Computed values

Compound & Symmetry & System & Theory & Remark & Specific surface energy [J m⁻²] \\
\hline
RhNi & I41/amd & (100) surface, 7.2 Å film & PET-OMat-S (machine-learned potential) & - & 2.32 \\
tetragonal RuIr$_{2}$NiAl$_{4}$(110) slab & No. 99 & film thickness 8.4 Å & PBEsol & - & 2.25 \\
rhombohedral V$_{6}$Mo(11$\bar{2}$0) slab & No. 148 & film thickness 16.7 Å & r2SCAN & - & 3.08 \\
hexagonal Zr$_{2}$Si(10$\bar{1}$0) slab & No. 189 & film thickness 12.7 Å & r2SCAN & - & 2.04 \\
hexagonal Zr$_{3}$NbC$_{2}$N$_{2}$(11$\bar{2}$0) slab & No. 187 & film thickness 6.3 Å & HISS & doubtful: it includes the strain energy of another functional's geometry & 3.10 \\
cubic AuSb(110) slab & No. 225 & film thickness 4.0 Å & LDA & doubtful: it includes the strain energy of another functional's geometry & 0.89 \\
orthorhombic Mg$_{5}$In$_{6}$Ga(001) slab & No. 71 & film thickness 20.2 Å & r2SCAN & - & 0.62 \\
hexagonal Au$_{2}$Sb(0001) slab & No. 194 & film thickness 12.8 Å & HSE06 & doubtful: it includes the strain energy of another functional's geometry & 1.05 \\
tetragonal Ta$_{5}$Fe(101) slab & No. 123 & film thickness 6.0 Å & PBEsol & - & 2.96 \\
ScZrRh2 & Fm-3m & (110) surface, 11.4 Å film & PET-OMat-S (machine-learned potential) & - & 1.34 \\
ScAuSn & P63mc & (10-10) surface, 15.7 Å film & r2SCAN & - & 1.41 \\
cubic VWCr$_{2}$(110) slab & No. 225 & film thickness 6.2 Å & r2SCAN & - & 3.49 \\
monoclinic Ga$_{2}$Al$_{2}$PSb$_{3}$(010) slab & No. 8 & film thickness 8.4 Å & PET-MAD-S 1.6 (machine-learned potential) & - & 0.62 \\
rhombohedral Sr$_{2}$NH(10$\bar{1}$0) slab & No. 166 & film thickness 5.4 Å & PET-MAD-S 1.6+D3(BJ) (machine-learned potential) & - & 1.07 \\
orthorhombic Ca$_{2}$CdAsBi(010) slab & No. 36 & film thickness 8.1 Å & MACE-MPA-0+D3(BJ) (machine-learned potential) & - & 0.97 \\
MoCo5 & P-62m & (10-10) surface, 11.3 Å film & LDA & doubtful: it includes the strain energy of another functional's geometry & 3.69 \\
tetragonal Sc$_{3}$ZrPd$_{2}$(101) slab & No. 123 & film thickness 12.6 Å & r2SCAN & - & 1.63 \\
tetragonal Zr$_{4}$Zn$_{3}$Al(110) slab & No. 123 & film thickness 8.6 Å & r²SCAN+SOC & doubtful: it includes the strain energy of another functional's geometry & 1.71 \\
tetragonal Cs$_{2}$AgBiCl$_{6}$(100) slab & No. 87 & film thickness 7.5 Å & PBEsol & - & 0.22 \\
tetragonal LaSnSe(100) slab & No. 129 & film thickness 16.7 Å & HSE12 & doubtful: it includes the strain energy of another functional's geometry & 0.87 \\
rhombohedral Rb$_{2}$CdSnCl$_{6}$(10$\bar{1}$0) slab & No. 148 & film thickness 6.6 Å & r²SCAN+rVV10 & - & 0.25 \\
RhPd & P3m1 & (11-20) surface, 8.1 Å film & optB88-vdW & doubtful: it includes the strain energy of another functional's geometry & 2.16 \\
hexagonal CdSe(10$\bar{1}$0) slab & - & film thickness 14.9 Å & r2SCAN & - & 0.32 \\
tetragonal Mn$_{2}$Pd$_{3}$(001) slab & No. 139 & film thickness 15.5 Å & r²SCAN+rVV10 & not the ground state & 1.76 \\